ScPtNiSn (F-43m) was studied in SOGGA, where its calculated band-gap energy equals 0.0 eV. The (11-20) face of trigonal BaBi<sub>2</sub>Li<sub>2</sub>Sr (P-3m1, trigonal) (7.4 Å film) was studied in HSE06, where its calculated E<sub>g</sub>^dir equals 0.904 eV. Within WC, a neutral Cd vacancy in CdZnS2 (P-4m2) (32-atom cell) (remark: doubtful) is found to have a calculated largest E<sub>g</sub> near the Fermi energy of 1.573 eV. A (001) surface slab of Mo<sub>4</sub>Ta<sub>3</sub> (about 11 Å thick ({100} on the underlying cubic axes), with W for the outermost Mo) was studied in r2SCAN, where its near-Fermi-level density of states (DOS, window half-width ≈ 0.2 eV) equals 1.464 states/eV per atom. An In<sub>As</sub><sup>0</sup> center (site 3 of 3) in orthorhombic AsGaInSb (Pmm2, orthorhombic) (24-atom cell) was studied in r2SCAN (remark: doubtful), where its total spin moment per cell equals 0.296 Bohr magnetons and its largest local spin magnetic moment μ<sub>spin</sub> equals 0.037 Bohr magnetons. An As<sub>Au</sub> center in A15 AuTa<sub>3</sub> (1 in 8) was studied in PET-OMat-S (machine-learned potential), where its energy of substitution equals -0.6 eV. The (010) face of monoclinic O<sub>3</sub>SrV (P2<sub>1</sub>/m, monoclinic) (4.0 Å film) was studied in HSEsol, where its calculated band-gap energy equals 3.2 eV. Within PBEsol, an Y<sub>Sc</sub> center (site 1 of 4) in tetragonal InN<sub>8</sub>Sc<sub>7</sub> (P4/mmm, tetragonal) (3.57% Y) is found to have a calculated occupied-unoccupied gap of 0.000 eV. The (110) surface of Mg4Au3Ga (P4/mmm) (6.9 Å film) was studied in PET-OMat-S (machine-learned potential), where its surface energy equals 0.7 J m-2. Within PBEsol, the (110) face of tetragonal Cu<sub>2</sub>ScY (P4/mmm, tetragonal) (4.7 Å film) (remark: doubtful) is found to have a near-Fermi-level density of states (DOS, window half-width ≈ 0.2 eV) of 1.145 states/eV per atom. A V<sub>Zn</sub><sup>0</sup> center (site 1 of 2) in orthorhombic Ca<sub>5</sub>SbZn<sub>2</sub> (Fmmm, orthorhombic) (32-atom cell, from the pure elements) was studied in HSE06 (remark: doubtful: it includes the strain energy of another functional's geometry), where its defect formation enthalpy ΔH<sub>f</sub> equals 0.7 eV. Within HSE06, the (11-20) face of rhombohedral MgRh<sub>4</sub>Zn<sub>3</sub> (R-3m, rhombohedral) (4.2 Å film) is found to have a work function φ of 4.6 eV.